V2C in Pbcn by BLYP -> longitudinal speed of sound 8.06 km/s, transverse speed of sound 4.33 km/s, Debye temperature 641 K; vs experimental value: VC0.5 (alloy, orthorhombic, Pbcn): Debye temperature 490 K (calorimetric)
monoclinic Eu2O6S in C2/c by HSEsol -> formation energy -2.6 eV/atom